First-principles data

Calculations on a Ga dangling bond (backed by two As and one O) with added Cl near the interface of Al2O3 on Ga-terminated GaAs(001) (in GaAs, 0.5 Å from the lower cation-terminated GaAs(001)/Al2O3 interface (no. 2)) with r²SCAN (remark: one site in one model; shallow levels aren't counted; a lower structure may be missing) yield a charge state stable throughout the band gap of GaAs of 0.00 e.